| Formula | System | Method | Remark | Ionization potential [eV] |
|---|---|---|---|---|
| Bi$_{2}$SeTe$_{2}$ | two-dimensional crystal | DFT-r2SCAN | doubtful | 6.1 |